Compound  Space group  Case  Theory  Remark  Result
monoclinic ZnGaInO4  P2/m  N-Sn pair (N_O–Sn_Ga), Ga and Zn ordered in rows, charge +1, spin 1/2, on the O site with 2 Ga and 2 Zn at a mean 2.03 Å, about C1 symmetry, nucleus: Ga with 4 O at 1.86 to 2.23 Å and 1 N at 1.92 Å, 1.92 Å from the atom with the most spin  r2SCAN on HSE06 geometries  -  quadrupole coupling eQVzz/h of ⁶⁹Ga 17.5 MHz; net spin on the atom (in its Voronoi cell) -0.009 electrons
GaN  -  interstitial Co, charge +2, spin 3/2, about C3v symmetry, nucleus: Ga with 4 N at 1.90 to 2.02 Å and 1 Co at 2.58 Å, 2.58 Å from the atom with the most spin, mean of 3 alike  r2SCAN on HSE06 geometries  the sign means little, as η is near 1  quadrupole coupling eQVzz/h of ⁶⁹Ga -26.6 MHz